LiAsTeO₆ (#163); DFT-HSE06; theoretical smallest valence-to-conduction band separation at the same k-point 4.93 eV; theoretical band gap with SOC 4.72 eV
kesterite Ag₂ZnSnS₄; DFT-HSE06; theoretical smallest valence-to-conduction band separation at the same k-point 1.64 eV; theoretical band gap with SOC 1.64 eV
W₂SeS₃ (#194); DFT-HSE06; theoretical smallest valence-to-conduction band separation at the same k-point 2.06 eV; theoretical band gap with SOC 1.63 eV
Li₂CdSiSe₄ (#31); DFT-HSE06; theoretical smallest valence-to-conduction band separation at the same k-point 3.04 eV; theoretical band gap with SOC 2.95 eV